r2SCAN+SOC gives electrons in PdS2 (C2/m) (remark: The undoped crystal's own electrons and holes change the coefficient by 10 μV/K or more up to 10¹⁹ per cm³ at 300 K, up to 10²⁰ at 600 K and up to 10²⁰ at 900 K, and the second set's often at heavier doping and lower temperature too. Those values hang on the gap, and on giving electrons and holes the same relaxation time. r2SCAN usually makes a gap too narrow. HSE06 gives these bands a gap of 0.84 eV) a Seebeck coefficient at 600 K (doping 1e+18 per cm³) of -76 μV/K, a Seebeck coefficient at 600 K (doping 1e+19 per cm³) of -123 μV/K, a Seebeck coefficient at 600 K (doping 1e+20 per cm³) of -234 μV/K and a Seebeck coefficient at 600 K (doping 1e+21 per cm³) of -112 μV/K. r2SCAN meta-GGA gives ZnP$_{2}$O$_{6}$ (Cc, #9) a highest phonon frequency of 1352 cm-1, a highest longitudinal phonon frequency at gamma of 1343 cm-1, a mean phonon frequency of 516 cm-1, a Debye temperature of the mean phonon frequency of 990 K, a widest phonon gap of 107 cm-1 and a zero point energy of 96.0 meV/atom. r2SCAN+SOC predicts that electrons in Mo$_{3}$RbSe$_{3}$ (P6$_{3}$/m, #176) (remark: The undoped crystal's own electrons and holes change the coefficient by 10 μV/K or more up to 10²⁰ per cm³ at 300 K, up to 10²⁰ at 600 K and up to 10²¹ at 900 K, and the second set's often at heavier doping and lower temperature too. Those values hang on the gap, and on giving electrons and holes the same relaxation time. r2SCAN can close a real gap. HSE06 gives these bands no gap) has a Seebeck coefficient at 600 K (doping 1e+18 per cm³) of -3 μV/K, a Seebeck coefficient at 600 K (doping 1e+19 per cm³) of -3 μV/K, a Seebeck coefficient at 600 K (doping 1e+20 per cm³) of -7 μV/K and a Seebeck coefficient at 600 K (doping 1e+21 per cm³) of -12 μV/K. r2SCAN+SOC gives electrons in BiTeI (P3m1, #156) (remark: The undoped crystal's own electrons and holes change the coefficient by 10 μV/K or more up to 10¹⁸ per cm³ at 600 K and up to 10¹⁹ at 900 K, and the second set's often at heavier doping and lower temperature too. Those values hang on the gap, and on giving electrons and holes the same relaxation time. r2SCAN usually makes a gap too narrow. HSE06 gives these bands a gap of 0.44 eV) a highest power factor over relaxation time (with a coefficient of at least 100 microvolt per K, 600 K) of 8.6 ×10¹⁰ W/(m K² s).